Simulation summary

* initially unpassivated molybdenum (211) surface with sulfur adsorbed to an areal density of 8.3 atoms/nm², 0.97 nm² cell: r²SCAN+rVV10 (remark: a rebuilt layer, which a real surface needn't reach; r2SCAN+rVV10's magnetism here may be an artefact) back-bond scission count per cell 4
* 4H-SiC(000-1) with one H on each top C atom, after adsorbing 6.1 HCl per nm², 0.98 nm² cell: r²SCAN+rVV10 (remark: a rebuilt layer, which a real surface needn't reach; on the hexagonally stacked one of this polytype's two terraces) back-bond scission count per cell 6
* slab of AlN(0001) passivated with OH on ¾ of its uppermost Al atoms and H2O on the remaining ¼, at an added HCl coverage of 6.0 per nm², 1.00 nm² cell: r²SCAN+rVV10 (remark: a rebuilt layer, which a real surface needn't reach; the polar slab has an unscreened field; the starting surface has a lower form) back-bond scission count per cell 9